Calculated properties

Calculations on Zn on Ga's site in wurtzite GaN (space group P63mc) (charge 0, spin 1/2, about Cs symmetry, nucleus: Ga with 4 N at 1.93 to 1.95 Å, 1.94 Å from the atom with the most spin, mean of 2 alike) with HSE06 (remark: the isotropic part lacks core polarization) yield a principal ⁶⁹Ga hyperfine value (smallest in size) of -87.5 MHz, a principal ⁶⁹Ga hyperfine value (middle in size) of -93.2 MHz and a principal ⁶⁹Ga hyperfine value (largest in size) of -94.0 MHz.